{"compound": "BeCdSe2 (beryllium cadmium selenide)", "space_group": "#115", "system": "(001) plane strained biaxially by -0.5%", "method": "PBEsol", "strain energy [meV per atom]": 0.281, "direction-averaged in-plane stress σ_ip (positive for tension) [GPa]": -0.390}
{"compound": "SiC", "space_group": "#12", "system": "under uniaxial strain of -3.6% in the [100] direction", "method": "PBEsol", "strain energy [meV per atom]": 18.01, "uniaxial stress (tension positive) [GPa]": -14.75}
{"compound": "Sc3GaN4", "space_group": "Pmmm", "system": "+0.8% biaxial strain in the (010) plane", "method": "PBEsol", "strain energy [meV per atom]": 1.676, "direction-averaged in-plane stress σ_ip (positive for tension) [GPa]": 3.321}
{"compound": "beta-Bi2Ti4O11", "system": "(001) plane strained biaxially by +1%", "method": "PBEsol", "strain energy [meV per atom]": 1.997, "direction-averaged in-plane stress σ_ip (positive for tension) [GPa]": 2.627}
{"compound": "KTaO3", "space_group": "Pm-3m", "system": "+1.5% uniaxial strain along [110]", "method": "r2SCAN", "strain energy [meV per atom]": 2.539, "uniaxial stress (tension positive) [GPa]": 4.483}
{"compound": "Cd3HgTe4", "space_group": "R3m", "system": "+0.75% uniaxial strain along [1-100]", "method": "PBEsol", "strain energy [meV per atom]": 0.241, "uniaxial stress (tension positive) [GPa]": 0.302}
{"compound": "intermetallic LaAuSn", "space_group": "#186", "system": "(0001) plane strained biaxially by +2%", "method": "vdW-DF", "strain energy [meV per atom]": 8.264, "direction-averaged in-plane stress σ_ip (positive for tension) [GPa]": 2.291}
{"compound": "SnSi2 (tin silicide)", "space_group": "#141", "system": "+1.6% biaxial (110) strain at constant perpendicular cell length", "method": "PET-MAD-S 1.6 (machine-learned potential)", "strain energy [meV per atom]": 5.802, "direction-averaged in-plane stress σ_ip (positive for tension) [GPa]": 2.277}
{"compound": "Rb2HgO2 (rubidium mercury oxide)", "space_group": "#139", "system": "-3% biaxial (110) strain at constant perpendicular cell length", "method": "PBEsol", "strain energy [meV per atom]": 13.47, "direction-averaged in-plane stress σ_ip (positive for tension) [GPa]": -3.072}
{"compound": "ZnAlBO4", "space_group": "#82", "system": "(001) plane strained biaxially by +1.6%", "method": "PBEsol", "strain energy [meV per atom]": 2.940, "direction-averaged in-plane stress σ_ip (positive for tension) [GPa]": 2.935}
{"compound": "InGa2Al3Sb6", "space_group": "P3m1", "system": "+2% biaxial strain in the (11-20) plane, other dimensions held", "method": "LDA", "strain energy [meV per atom]": 8.742, "direction-averaged in-plane stress σ_ip (positive for tension) [GPa]": 2.277}
{"compound": "half-Heusler ZrPtSn", "system": "under uniaxial strain of -3% in the [001] direction", "method": "WC", "strain energy [meV per atom]": 10.11, "uniaxial stress (tension positive) [GPa]": -5.020}
{"compound": "Sr2Sb2O2S3", "space_group": "#12", "system": "(001) plane strained biaxially by -2.4%", "method": "MACE-MPA-0 (machine-learned potential)", "strain energy [meV per atom]": 7.462, "direction-averaged in-plane stress σ_ip (positive for tension) [GPa]": -2.304}
{"compound": "ordered AlP0.5Sb0.5", "space_group": "#26", "system": "under uniaxial strain of -1.2% in the [001] direction", "method": "MACE-MPA-0 (machine-learned potential)", "strain energy [meV per atom]": 1.414, "uniaxial stress (tension positive) [GPa]": -1.519}
{"compound": "intermetallic AgAuSn8", "space_group": "#21", "system": "(100) plane strained biaxially by -1%", "method": "PET-OMat-S (machine-learned potential)", "strain energy [meV per atom]": 0.927, "direction-averaged in-plane stress σ_ip (positive for tension) [GPa]": -0.573}
{"compound": "Pb2MgSSe2", "space_group": "#44", "system": "under uniaxial strain of +0.75% in the [100] direction", "method": "PET-OMat-S (machine-learned potential)", "strain energy [meV per atom]": 0.285, "uniaxial stress (tension positive) [GPa]": 0.469}
{"compound": "rock-salt CdS", "space_group": "#225", "system": "under uniaxial strain of +1.5% in the [001] direction", "method": "mBEEF", "strain energy [meV per atom]": 0.906, "uniaxial stress (tension positive) [GPa]": 1.189}
{"compound": "baddeleyite-type HfO2", "system": "shear strain of +1.12% between the [001] and [010] directions", "method": "CHGNet 0.3.0 (machine-learned potential)", "strain energy [meV per atom]": 0.322, "stress in shear [GPa]": 0.769}
{"compound": "ordered Ga0.5Al0.5N", "space_group": "#160", "system": "(10-10) plane strained biaxially by +2%", "method": "PBEsol", "strain energy [meV per atom]": 10.52, "direction-averaged in-plane stress σ_ip (positive for tension) [GPa]": 7.532}
{"compound": "Ga2Se3 (gallium selenide)", "space_group": "#109", "system": "(001) plane strained biaxially by -1.2%", "method": "PET-OMAD-S (machine-learned potential)", "strain energy [meV per atom]": 1.710, "direction-averaged in-plane stress σ_ip (positive for tension) [GPa]": -0.839}
{"compound": "Al2Se3 (aluminum selenide)", "space_group": "#9", "system": "(001) plane strained biaxially by -1%", "method": "r2SCAN+rVV10", "strain energy [meV per atom]": 1.270, "direction-averaged in-plane stress σ_ip (positive for tension) [GPa]": -0.851}
{"compound": "β-GaN", "system": "+2.4% biaxial (110) strain at constant perpendicular cell length", "method": "GFN1-xTB (tight binding)", "strain energy [meV per atom]": 10.32, "direction-averaged in-plane stress σ_ip (positive for tension) [GPa]": 5.011}
{"compound": "AgNCO", "space_group": "Cmcm", "system": "-0.8% biaxial strain in the (010) plane", "method": "LDA", "remark": "doubtful: it relaxed to a cell whose proportions differ from the given one's by over 8%", "strain energy [meV per atom]": 0.452, "direction-averaged in-plane stress σ_ip (positive for tension) [GPa]": -0.379}
{"compound": "SrSnV2O8", "space_group": "P-3m1", "system": "-3% biaxial strain in the (11-20) plane", "method": "r2SCAN", "strain energy [meV per atom]": 10.83, "direction-averaged in-plane stress σ_ip (positive for tension) [GPa]": -3.789}
{"compound": "Cs2ZrCl6", "space_group": "P-3m1", "system": "+1.5% uniaxial strain along [1-100]", "method": "MS1", "strain energy [meV per atom]": 0.328, "uniaxial stress (tension positive) [GPa]": 0.295}
{"compound": "stannite Cu2HgSiTe4", "space_group": "#121", "system": "under uniaxial strain of +1.6% in the [100] direction", "method": "r2SCAN", "strain energy [meV per atom]": 0.953, "uniaxial stress (tension positive) [GPa]": 0.691}
{"compound": "Cs3K2AuSb2", "space_group": "R-3m", "system": "+1.2% biaxial strain in the (0001) plane", "method": "PBEsol", "strain energy [meV per atom]": 1.428, "direction-averaged in-plane stress σ_ip (positive for tension) [GPa]": 0.468}
{"compound": "GeC", "space_group": "#187", "system": "(0001) plane strained biaxially by -2%", "method": "r2SCAN", "strain energy [meV per atom]": 15.98, "direction-averaged in-plane stress σ_ip (positive for tension) [GPa]": -10.72}
{"compound": "ordered In0.25Al0.75N", "space_group": "#38", "system": "under uniaxial strain of -2.4% in the [100] direction", "method": "PBEsol", "strain energy [meV per atom]": 5.678, "uniaxial stress (tension positive) [GPa]": -6.549}
{"compound": "15R-ZnS", "space_group": "#160", "system": "(0001) plane strained biaxially by -0.8%", "method": "r2SCAN", "strain energy [meV per atom]": 1.275, "direction-averaged in-plane stress σ_ip (positive for tension) [GPa]": -1.316}
{"compound": "Sc2CS", "space_group": "#160", "system": "(0001) plane strained biaxially by -1%", "method": "SevenNet-0 (machine-learned potential)", "strain energy [meV per atom]": 2.398, "direction-averaged in-plane stress σ_ip (positive for tension) [GPa]": -2.575}
{"compound": "BSe", "space_group": "#166", "system": "+2% biaxial (0001) strain at constant perpendicular cell length", "method": "LDA", "strain energy [meV per atom]": 10.82, "direction-averaged in-plane stress σ_ip (positive for tension) [GPa]": 5.341}